Simulation summary

We ran r2SCAN with HSE06 band edges on a selenium-on-sulfur substitution in Rh₂BaGe₄S₆ (space group Pbca) (8c site (0.13, 0.22, 0.88), most favorable growth conditions for this defect) and found that its formation energy with the Fermi level at midgap is 0.09 eV.
When the random-alloy phase of Cu₂Cd₀.₇₅Mn₀.₂₅GeS₄ (space group Pmn2₁) is calculated with DFT (r2SCAN), the mean abs. μ_spin in Mn spheres is 4.18 μB.
We ran r2SCAN with HSE06 band edges on a vanadium-on-lithium substitution in Mo₃InLiO₈ (space group P3m1) (remark: further charges may be stable) and found that its zero-phonon line energy E_ZPL for capture of an electron by the defect with charge +2 is 1.46 eV, its relaxation energy E_rel (electron capture, initial charge +2) is 0.30 eV, its average phonon energy for electron capture in charge state +2 is 64 meV, its lower bound on the HR factor for electron capture at charge +2 is 4.7, its classical barrier for nonradiative electron capture in the +2 charge state is 1.11 eV and its free-to-bound emission peak (radiative electron capture, initial q = +2) is 1.16 eV.
We ran r2SCAN with HSE06 band edges on interstitial La in La4Al2O9 (space group P21/c) (in the growth that favours it most) and found that its formation energy with the Fermi level at midgap is -0.77 eV.
We ran hybrid DFT (HSE06) on a titanium-on-germanium substitution in ordered GeSe₀.₇₅S₀.₂₅ (space group P1̄) (Wyckoff 2i, at 0.24 0.62 0.62 in direct coordinates) (remark: further charges may be stable) and found that its zero-phonon line energy E_ZPL for capture of an electron by the defect with charge +1 is 0.85 eV, its relaxation energy E_rel (electron capture, initial charge +1) is 0.20 eV, its average phonon energy for electron capture in charge state +1 is 24 meV, its lower bound on the HR factor for electron capture at charge +1 is 8.3, its classical barrier for nonradiative electron capture in the +1 charge state is 0.50 eV and its free-to-bound emission peak (radiative electron capture, initial q = +1) is 0.64 eV.
When a chlorine-on-oxygen substitution in SbO₂F (space group Cc) (4a position, fractional coordinates 0.07, 0.08, 0.75, equilibrated with the crystal's decomposition phases) is calculated with r2SCAN with HSE06 band edges (remark: further charges may be stable), the formation energy with the Fermi level at midgap is 1.94 eV.
We ran DFT (r2SCAN) on a germanium-on-gallium substitution neighboring a sulfur-on-nitrogen substitution in gallium nitride (GaN) (remark: at or just beyond a band edge in HSE06) and found that its (2+/0) thermodynamic transition level above the valence band edge is 2.58 eV.
We ran r2SCAN+rVV10 with HSE06 band edges on As vacancy in β-As2Te3 (space group R-3m) (in the growth that favours it most) and found that its defect formation energy ΔHD,q (q = +1, EF = EV) is 0.22 eV and its defect formation energy ΔHD,q (q = -3, EF = EV) is 0.70 eV.